First-principles data

| crystal | space group | system | method | remark | result |
|---|---|---|---|---|---|
| a-Si3N4 with an areal density of 4.3 per nm² for NH2 and 4.3 per nm² for NH | - | 1-hexyne adsorbed, in-plane cell area 1.16 nm² | r2SCAN+rVV10 | not checked against measurements; one patch of a glass that a learned potential made; the slab has a lower form | molecular adsorption energy (negative if bound) -0.79 eV |
| gas-phase oxidative addition MoCp(CO)(NO) + NH3 → MoH(NH2)Cp(CO)(NO) | - | - | ωB97X-V | - | Hirshfeld charge of Mo in the first reactant 0.43 e |
| H-terminated Si(001)-(2×1) under −3.0% biaxial strain | - | reaction Si3H8(g) + H* → SiH3* + Si2H6(g) (exchange with a surface group; the molecule's Si atom gives one of its own H atoms to the leaving group, and takes the surface's) at a surface Si atom, in-plane supercell area 2.22 nm² | ωB97M-V//r2SCAN+rVV10 with a CCSD(T) cluster correction | not checked against measurements; a higher saddle may lie on the way; a lower path may exist | transition-state energy relative to the adsorbed state 2.09 eV; transition-state energy relative to the separated reactants 1.56 eV; reverse barrier height with respect to the products in their adsorbed state 2.23 eV; overall energy barrier including desorption (largest rise from any state to a later one) 2.09 eV |
| polar orthorhombic (Pca21) ZrO2 with Y on 12.5% of the cation sites and compensating vacancies on 3.12% of the O sites | - | (111) thin film under 0% biaxial strain, one quasirandom Zr28Y4O62 supercell | DFT-LDA | not checked against measurements; a more distorted form of the stress-free polar phase is lower | εr^S (static, mean) 28.4; film k value (static, out-of-plane, fixed strain) 26.9; direction-averaged optical permittivity 5.27; ε11^S (static, a = long axis) 20.7; ε22(0), electronic plus ionic, at fixed strain 25.9; clamped static relative permittivity along the polar axis c 38.8 |
| regular Al-Sn bond near the interface of amorphous Al2O3 on SnO(001) | - | 0.7 Å into the SnO from interface 1, total charge 0, reaction: Al-Sn + H2 → Al-H + H-Sn | HSE06+D3(BJ) + transition-state theory with a kT/h prefactor | one path at one site in one model; not checked against measurements | log10 k_−1 (k_−1 in s⁻¹, reverse step, ZPE-corrected) at 125 °C 9.7; log10 k_−1 (k_−1 in s⁻¹, reverse step, ZPE-corrected) at 400 °C 11.2 |
| amorphous Ga-Zn oxide (Ga:Zn = 2:1) | - | Zn atom (bonded to 4 O; 2.09 Å from the defect) at an O vacancy holding one H (charge +1; as H on metal; the missing O was bonded to 2 Ga and 2 Zn; nearest metals Ga at 1.8 Å, Zn at 2.1 Å, Ga at 2.4 Å, Zn at 2.6 Å and Ga at 3.4 Å) | HSE06 on r2SCAN geometries | such values missed their lab check; a learned potential made the glass; the sign means little, as η is near 1 | ⁶⁷Zn NQCC (C_Q) -30.5 MHz |
| Nb5Ga4 | P63/mcm | r2SCAN structure | LAK + Boltzmann transport with a constant mean free path | not checked against measurements | transverse orbital magnetoresistance ratio averaged over three axes for field times mean free path of 100 T nm 4.5 %; transverse orbital magnetoresistance ratio averaged over three axes for field times mean free path of 1000 T nm 75 %; orbital magnetoresistance with field parallel to current (average of three axes, B times mean free path = 100 T nm) 2.3 %; orbital magnetoresistance with field parallel to current (average of three axes, B times mean free path = 1000 T nm) 26 % |
| Sc-doped wurtzite AlN with Sc on 41.7% of cation sites | - | (0001) growth plane, +1% biaxial strain, one quasi-random Al28Sc20N48 simulation cell, free of domain walls | r2SCAN meta-GGA | not checked against measurements; functionals disagree widely | piezoelectric constant e33 3.20 C/m² |
| hydrogenated silicon nitride glass (SiN:H, H atomic fraction 20%) represented by Si44N62H26 | - | one Ne atom, at the bottleneck of one cell, in a ring of 9 Si and 9 N atoms, centered 1.67 Å from the nearest atom of the unperturbed glass, shortest contact Ne–H 2.04 Å | transition-state theory on r2SCAN+rVV10 | not checked against measurements; the glass is a bond-switching model; uncertain by an order of magnitude or more; a real film may be far more permeable | log10 P at 25 °C for that cell (dilute-gas permeability P in mol/(m·s·Pa)) -22.3; log10 P at 200 °C for that cell (dilute-gas permeability P in mol/(m·s·Pa)) -19.2; log10 P at 400 °C for that cell (dilute-gas permeability P in mol/(m·s·Pa)) -17.6 |
| reduced-density amorphous InGaZnO4 (ρ = 4.75 g cm⁻³) | - | In atom (bonded to 5 O at 2.09 to 2.16 Å), quenched structure 6, no defects | LAK on r2SCAN geometries | such values missed their lab check, which had only other elements; a learned potential made the glass | ¹¹⁵In NMR quadrupolar coupling parameter C_Q 199 MHz |
| epsilon-InNi | - | structure optimized with r2SCAN | r2SCAN + Boltzmann transport with a constant mean free path | this method missed its lab check; so anisotropic that a polycrystal's value can lie far from the mean | 295 K ordinary Hall coeff. (low field, B along a, − for electrons, + for holes) 1.28 ×10⁻¹⁰ m³/C; low-field ordinary Hall coefficient RH at 295 K for B ∥ c -15.0 ×10⁻¹⁰ m³/C; direction-averaged initial slope dρ_H/dB of the ordinary Hall resistivity at 295 K (negative if electron-like) -4.17 ×10⁻¹⁰ m³/C |
| gas-phase dissociation WCp(CO)2 → W(CO)2 + Cp | - | - | PBE0-D3(BJ)//ωB97X-D3(BJ) | not checked against measurements; a ground state's spin is unsure | ΔE_diss(0 K) 4.83 eV |
| β-SiC | - | Ca at the C position, +3 charge state, 1 unpaired spin, Ca displaced from the lattice site on relaxation, without phonon-carrier scattering | HSE06 (partly with r2SCAN force constants) + T-matrix and Boltzmann transport | the same calculation in r2SCAN missed its lab check on dopants that give free carriers; the defect's scattering is probably a little low; leaves out scattering by the defect's spin or reorientation; may not be converged in the phonon mesh; from a small supercell, whose images affect the defect strongly | lattice thermal conductivity at 300 K for a defect concentration of 1 × 10¹⁷ cm⁻³ 538 W/(m K); lattice thermal conductivity at 300 K for a defect concentration of 1 × 10¹⁸ cm⁻³ 515 W/(m K); κ_lat(300 K) at a defect concentration of 1×10¹⁹ cm⁻³ 387 W/(m K); lattice heat conductivity for 1 × 10²⁰ defects per cubic centimetre at 300 K 162 W/(m K) |
| amorphous In-Ga oxide (In:Ga = 1:1) | - | O atom (bonded to 2 In and 2 Ga; 3.25 Å from the defect) at an O vacancy holding two H (charge +2; as one H on metal and a hydroxyl; the missing O was bonded to 1 In and 2 Ga; nearest metals In at 2.0 Å, Ga at 2.2 Å, Ga at 2.2 Å, Ga at 3.2 Å and In at 3.3 Å) | HSE06 on r2SCAN geometries | such values missed their lab check; a learned potential made the glass; the structure isn't a minimum in HSE06 | ¹⁷O quadrupolar coupling constant C_Q -1.95 MHz |
| amorphous In-Ga-Zn oxide (In:Ga:Zn = 2:1:1) | - | In atom (bonded to 5 O; to 6 O without the defect; 2.34 Å from the defect) at an O vacancy holding one H (charge +1; as H on metal; the missing O was bonded to 2 In and 2 Zn; nearest metals Zn at 1.8 Å, Zn at 2.0 Å, In at 2.3 Å, In at 2.6 Å and Ga at 3.4 Å) | r2SCAN meta-GGA | such values missed their lab check, which had only other elements; a learned potential made the glass | ¹¹⁵In NMR quadrupolar coupling parameter C_Q 319 MHz; quadrupolar asymmetry 0.51 |
| amorphous In-Ga-Zn oxide (In:Ga:Zn = 3:1:2) | - | O atom (neighbours Ga at 1.82 Å (which has 4 O), Ga at 1.84 Å (4 O), In at 2.27 Å (6 O)), defect-free, quenched sample 4, 1 eV broadening, energy scale calibrated to ZnO's measured peak | LAK with a full core hole on r2SCAN geometries | such values missed their lab check; a learned potential made the glass | oxygen K-edge XAS onset (0.25 Mb cross-section threshold) 532.48 eV; centroid energy of the O K-edge absorption spectrum between 528 and 548 eV 538.54 eV; energy of the 1st of 2 peaks in the oxygen K-edge X-ray absorption spectrum 534.4 eV; position of the 2nd of 2 oxygen K-edge absorption peaks 542.6 eV |